First-principles data

Formula  Symmetry  Case  Method  Zero phonon line (hole capture at charge 0) [eV]  Relaxation energy (hole capture at charge 0) [eV]  Mean phonon energy (hole capture at charge 0) [meV]  Lower bound on the Huang Rhys factor (hole capture at charge 0)  Classical barrier to nonradiative capture (hole capture at charge 0) [eV]
monoclinic NaSi  C2/c  P substituting for Si, at (0.06, 0.2, 0.69), Wyckoff 8f  r²SCAN with HSE06 band edges  1.07  0.93  21  43.6  0.01